Computed values

crystal  symmetry  case  theory  result
ordered Hf0.625Ti0.375N  #12  -  MACE-MPA-0 (machine-learned potential)  formation enthalpy -1.79 eV/atom
monoclinic CoGe  C2/m  +3% shear strain between [010] and [100]  PBE  D(E) averaged from about 0.2 eV below to about 0.2 eV above EF 0.593 states/eV per atom; strain-induced change in total energy 3.648 meV per atom; shear stress 2.866 GPa